Computed values

| compound | space group | case | functional | result |
|---|---|---|---|---|
| trigonal InGa4AlP6 | P3m1, No. 156 | - | PET-MAD-S 1.6 (machine-learned potential) | G_H 45.17 GPa; VRH-averaged elastic modulus E 113.3 GPa; C11 141.5 GPa; C12 51.45 GPa; C13 33.21 GPa; C33 173.1 GPa |
| trigonal V2CuCS2 | P3m1, No. 156 | - | PET-OMAD-S (machine-learned potential) | G_H 67.24 GPa; VRH-averaged elastic modulus E 177.4 GPa; C11 254.9 GPa; C12 91.94 GPa; C13 122.4 GPa; C33 301.7 GPa |
| CdHgZn5Se7 | R3m | - | MACE-MPA-0+D3(BJ) (machine-learned potential) | G_H 19.58 GPa; VRH-averaged elastic modulus E 52.79 GPa; C11 89.26 GPa; C12 41.80 GPa; C13 38.13 GPa; C33 106.3 GPa |
| rhombohedral Ba2PI | R-3m, No. 166 | - | PET-OMat-S (machine-learned potential) | G_H 12.90 GPa; VRH-averaged elastic modulus E 32.75 GPa; C11 44.48 GPa; C12 12.26 GPa; C13 16.47 GPa; C33 34.04 GPa |
| tetragonal Ba4ZnAl | P4/mmm, No. 123 | - | PBEsol | G_H 10.93 GPa; VRH-averaged elastic modulus E 26.53 GPa; C11 35.18 GPa; C12 10.72 GPa; C13 8.58 GPa; C33 19.28 GPa |
| monoclinic Ag4SrPbO4 | C2, No. 5 | - | MACE-MPA-0 (machine-learned potential) | G_H 11.13 GPa; VRH-averaged elastic modulus E 30.21 GPa; frequency of the highest optical mode at Γ in the computed cell 450.0 cm-1; isotropic Poisson ratio (VRH) 0.357; longitudinal sound velocity v_l (polycrystalline) 2.689 km s⁻¹; polycrystalline transverse sound velocity 1.269 km s⁻¹ |
| KBa2TaO5 | Immm | - | MACE-MPA-0 (machine-learned potential) | G_H 27.42 GPa; VRH-averaged elastic modulus E 73.25 GPa; isotropic Poisson ratio (VRH) 0.336; longitudinal sound velocity v_l (polycrystalline) 4.390 km s⁻¹; polycrystalline transverse sound velocity 2.183 km s⁻¹; θ_D^el 276.1 K |
| tetragonal Ta2W3IrAl2 | P4mm, No. 99 | - | MACE-MPA-0 (machine-learned potential) | G_H 71.17 GPa; VRH-averaged elastic modulus E 194.0 GPa; C11 277.9 GPa; C12 210.2 GPa; C13 195.4 GPa; C33 379.8 GPa |
| hexagonal PtAg5 | P-6m2, No. 187 | - | EAM (force field) | G_H 37.95 GPa; VRH-averaged elastic modulus E 103.2 GPa; energy relative to the P-62m phase -110.7 meV atom⁻¹; isotropic Poisson ratio (VRH) 0.359; longitudinal sound velocity v_l (polycrystalline) 3.743 km s⁻¹; polycrystalline transverse sound velocity 1.756 km s⁻¹ |
| trigonal Fr2MgZnI6 | P-3m1, No. 164 | - | PET-MAD-S 1.6+D3(BJ) (machine-learned potential) | G_H 10.61 GPa; VRH-averaged elastic modulus E 26.34 GPa; frequency of the highest optical mode at Γ in the computed cell 245.1 cm-1; enthalpy of mixing ΔH_mix from the P63/mmc end members FrMgI3 and FrZnI3 -2.675 meV atom⁻¹; isotropic Poisson ratio (VRH) 0.241 |
| delafossite AgAlO2 | R-3m, No. 166 | at 3 GPa | PBEsol | G_H 65.29 GPa; VRH-averaged elastic modulus E 175.2 GPa; C11 323.5 GPa; C12 94.27 GPa; C13 82.34 GPa |
| trigonal In6P2AsSb3 | P3m1, No. 156 | - | PET-OMat-S (machine-learned potential) | G_H 19.99 GPa; VRH-averaged elastic modulus E 51.74 GPa; C11 69.55 GPa; C12 31.64 GPa; C13 22.21 GPa; C33 85.89 GPa |